DFT results

According to DFT (r2SCAN), a (10-10)-oriented ZrVN2 surface [R-3m] (4.5 Å film) has a mean distance to the closest neighbouring atom of 1.977 Å, a film thickness t from the outermost nuclear positions of 3.646 Å and a shortest interatomic distance of 1.845 Å.